DFT results

CoPtCu2 (I-4m2), (100) surface, 7.4 Å film / GGA-PBEsol / net magnetic moment: 0.53 μB per atom
LaCoBC(001) surface (P4/nmm, No. 129), thickness t = 7.7 Å / GGA-PBEsol / net magnetic moment: 0.04 μB per atom